{"compound": "h-boron nitride", "system": "defect pair of a C dopant on a N site and a Mg dopant on a B site (C_{N}–Mg_{B}), at the measured lattice, charge +1, spin 1/2, about Cs symmetry", "method": "r²SCAN on HSE06 geometries", "net spin on all the B atoms [electrons]": 0.01, "net spin on all the C atoms [electrons]": -0.09, "net spin on all the Mg atoms [electrons]": 0.01, "net spin on all the N atoms [electrons]": 1.06}
{"compound": "HfSiO4", "space_group": "I41/amd", "system": "F on O's site next to F on O's site, charge +1, spin 1/2, about C2 symmetry, nucleus: Hf with 8 O at 2.11 to 2.31 Å, 5.52 Å from the atom with the most spin, mean of 2 alike", "method": "DD-PBE0 on HSE06 geometries", "remark": "this charge is never the stable one; the isotropic part lacks core polarization", "isotropic ¹⁷⁷Hf hyperfine coupling a [MHz]": 2.24, "axial ¹⁷⁷Hf hyperfine coupling b (A∥ = a + 2b) [MHz]": 0.12}
{"compound": "SiH2I2* → SiH2I* + I* on Si-terminated PtSi(011) (b < a < c) with 5.1 F nm⁻² preadsorbed", "system": "1.58 nm² cell", "method": "r²SCAN+rVV10//rev-vdW-DF2", "remark": "not checked against measurements; it may split as it lands", "reaction energy (each species adsorbed separately) [eV]": -0.02}
{"compound": "fluorinated monoclinic HfO2(-111) at a coverage of 18.3 F nm⁻²", "system": "recoil ejection of HfF from the surface, kick along the outward normal to the group HfF as a whole, which has 3 Hf-O and 4 Hf-F bonds to the surface and whose Hf lies 1.78 Å below the highest atom, 1.31 nm² cell at 0 K", "method": "r2SCAN", "remark": "not checked against measurements", "frozen-atom removal energy (to take neutral HfF far away with every atom frozen) [eV]": 20.27}
{"compound": "pristine AlN(10-10)", "system": "O atom (bonded to H and C; donating an H bond to N) of intact adsorbed hexafluoroacetylacetone (enol), coverage 1.08 per nm²", "method": "HSE06 ΔSCF on r²SCAN+rVV10 geometries", "remark": "not checked against measurements; at best metastable, as a reacted form is lower", "core-level O 1s binding-energy shift (relative to O bonded to H and C in gaseous Hhfac) [eV]": -3.27}
{"compound": "amorphous GaZnO_x (Ga/Zn = 5/1)", "system": "O atom (bonded to 3 Ga; 3.68 Å from the defect) at an O vacancy holding two H (charge +2; as one H on metal and a hydroxyl; the missing O was bonded to 3 Ga; nearest metals Ga at 1.8 Å, Ga at 1.8 Å, Ga at 2.5 Å, Ga at 3.3 Å and Ga at 3.4 Å)", "method": "HSE06 on r²SCAN geometries", "remark": "such values missed their lab check; a learned potential made the glass", "quadrupole coupling C_Q of ¹⁷O [MHz]": 5.51}
{"compound": "adlayer of acac on Al/Cu-terminated θ-CuAl2(101)", "system": "1.88 nm² cell, acac: acetylacetonate", "method": "rev-vdW-DF2", "remark": "not checked against measurements; the surface itself rearranges; at best metastable in rev-vdW-DF2", "mean formation energy per adsorbate (3.7 per nm², against CH4(g), H2O(g) and H2(g)) [eV]": 3.87}
{"compound": "amorphous In-Ga-Zn oxide (In:Ga:Zn = 2:3:1)", "system": "Ga atom (bonded to 4 O at 1.82 to 1.89 Å) (the higher in coupling of 2 such), defect-free, quenched sample 7", "method": "r²SCAN with semicore states", "remark": "such values missed their lab check; a learned potential made the glass", "quadrupole coupling C_Q of ⁷¹Ga [MHz]": 18.6}
{"compound": "monoclinic indium gallium zinc oxide (InGaZnO4)", "space_group": "P2/m, no. 10", "system": "defect pair of the O self-interstitial and the O self-interstitial (O_{i}–O_{i}), with its cations ordered, net spin 1 μB at charge -1 and 0 μB at charge -2", "method": "DD-r²SCAN", "remark": "one charge is never the lowest (negative U); the pair isn't bound at some charges; such values missed their lab check", "vertical photoionization energy (electron release from charge -2) [eV]": 2.66, "vertical emission energy if radiative (hole capture at charge -2) [eV]": 1.42, "vertical photoionization energy (hole release from charge -1) [eV]": 4.06}
{"compound": "zinc-blende InP", "space_group": "F-43m", "system": "Si on In's site next to interstitial H, charge 0, C3v symmetry, local vibrational mode: the 4th highest of 7, mostly of atoms other than the defect's H and Si", "method": "r2SCAN", "remark": "may lie within the host's longitudinal optical band", "share of the mode's kinetic energy (on a P 2.31 Å from the defect's Si, the highest in share of 3 such)": 0.25, "share of the mode's kinetic energy (on a P 2.31 Å from the defect's Si, the 2nd highest in share of 3 such)": 0.24, "share of the mode's kinetic energy (on a P 2.31 Å from the defect's Si, the 3rd highest in share of 3 such)": 0.23, "share of the mode's kinetic energy (on the defect's Si)": 0.03}
{"compound": "wurtzite beryllium monoxide", "system": "Ga_{i} diffusion, path: the lowest for long-range travel within one plane, charge +1", "method": "HSE06", "remark": "not checked against measurements", "migration barrier [eV]": 1.59}
{"compound": "aqueous etch step in which HF breaks the Si-O bond of the Ti-silicate cluster SiF3-OTi(OH)3", "system": "3 further explicit waters, etchant at 1 mol/L, associative path", "method": "ωB97M-V/SMD//B3LYP-D4", "remark": "this method missed its lab check; the metal has fewer neighbors than in many solids, so may react far more easily than its film; the metal may hold too few waters; forms with a further bridge, which can be much lower, were left out", "gas-phase electronic part of the Gibbs energy barrier at 25 °C [kJ/mol]": 30.4, "continuum solvation part of the Gibbs energy barrier at 25 °C [kJ/mol]": 17.4, "zero-point part of the Gibbs energy barrier at 25 °C [kJ/mol]": -3.5, "thermal enthalpy part of the Gibbs energy barrier at 25 °C [kJ/mol]": -3.6, "entropic (-TΔS) part of the Gibbs energy barrier at 25 °C [kJ/mol]": 5.8}